Computed values

With r²SCAN+rVV10, we obtain for SrGaSn [P63/mmc] a bulk modulus of 45 GPa.